Te3SeO8 (space group Pm)
functional: HSE06+D3
median energy of the optical transitions: 8.294 eV

ordered Hf0.8Ti0.2S2 (space group P-3m1, No. 164), point defect S_i[0], 45-atom cell
functional: r²SCAN+D3(BJ)
largest shift of a host atom: 1.029 Å

MgIn2GeN4 (space group I-42m), Cu substituting for Mg, 1 in 5
functional: r²SCAN
net spin moment of the cell: 1 μB
largest spin moment on one atom: 0.530 μB

Li4V4Os4SnPb3 (space group P-43m)
functional: SOGGA
shear modulus (Hill average): 39.43 GPa
Young's modulus (Hill average): 109.8 GPa
highest zone-centre vibration of the computed cell: 419.3 cm⁻¹
energy of mixing from LiVOsSn and LiVOsPb in the F-43m structure: -0.002 meV/atom
Poisson's ratio (Hill average): 0.393
longitudinal speed of sound in a polycrystal: 4.305 km/s

InGa2Al2Sb5 (space group Cm), Pb substituting for Ga (site 1 of 2), 1 in 6
functional: r²SCAN
remark: doubtful
substitution energy: 1.12 eV

ordered Mg0.5Cd0.5S0.5Te0.5 (space group Pmm2, No. 25), point defect V_S[0], 32-atom cell
functional: HSE
mean outward shift of the defect site's first shell of neighbours: -0.136 Å
largest shift of a host atom: 0.718 Å

AcHO2 (space group P21/m, No. 11), (100)-oriented surface, 8.7 Å film
functional: GGA-PBEsol
ionization potential: 4.46 eV

MgNiGa (space group P-62m, No. 189)
functional: GGA-PBEsol
formation energy: -0.29 eV per atom

Nb2GeO6 (space group Cc, No. 9), point defect Ta_Nb (site 2 of 2), 1 in 8
functional: HSE
theoretical widest gap near the Fermi level: 2.880 eV
theoretical gap between filled and empty levels: 2.880 eV

Sc3Si5 (space group P1, No. 1), point defect H_i[0], 32-atom cell
functional: r²SCAN
density of states within about 0.4 eV of the Fermi level: 0.272 states/eV per atom

ordered Ba1.5Sr0.5NiH4 (space group Amm2, No. 38)
functional: vdW-DF3-opt2
remark: doubtful
hole mass (harmonic mean over directions): 1.252 m_e

Ba2RhH5 (space group I4mm, No. 107)
functional: HSE
theoretical band gap: 0.83 eV

ScNi2Si (space group P63/mmc), neutral Ni-on-Si antisite, 32-atom cell
functional: r²SCAN
density of states within about 0.4 eV of the Fermi level: 0.557 states/eV per atom

ordered Mg0.5Hg0.25Zn0.25Se0.75S0.25 (space group Cm, No. 8)
functional: HSE
theoretical band gap: 2.22 eV

Cd2HgTe3 (space group Cmc21, No. 36), (010)-oriented surface, 11.9 Å film
functional: HSE
theoretical smallest direct gap: 1.638 eV

SrBe2P2 (space group I4/mmm, No. 139)
functional: GGA-PBEsol
remark: without LO-TO splitting
highest zone-center phonon frequency: 579 cm⁻¹

Hf4CuGaC2 (space group P-6m2, No. 187), point defect Ga_Hf[0] (site 2 of 2), 32-atom cell, from the pure elements
functional: PET-MAD-S 1.6 (machine-learned potential)
formation energy: 2.08 eV

Co3AgCu2 (space group P3m1, No. 156)
functional: HSE
net magnetic moment: 0.95 μB per atom

ordered Hf0.5Zr2.5AuN (space group I4/mmm, No. 139)
functional: GGA-PBEsol
remark: doubtful: the cell and its end members may not have kept one structure
energy of mixing from Hf3AuN and Zr3AuN in the Pm-3m structure: -1.447 meV/atom

CoAgAl2 (space group I-4m2), (100) surface, 7.3 Å film
functional: GGA-PBEsol
work function: 4.34 eV

Al3B5N5P3 (space group Cm, No. 8), two-dimensional (2D) nanosheet, 2 layers
functional: rVV10
hole mass (harmonic mean over directions): 0.336 m_e

CdZn4Te5 (space group Cm)
functional: GGA-PBEsol
lowest optical phonon at the zone centre (negative if imaginary): 36.96 cm⁻¹

ordered KHf0.5Zr0.5O3 (space group Cm, No. 8)
functional: HSE
elastic Debye temperature: 415.2 K

Zr2WSi2 (space group P4/mbm, No. 127), (100)-oriented surface, 13.3 Å film
functional: GGA-PBEsol
surface energy: 2.74 J/m²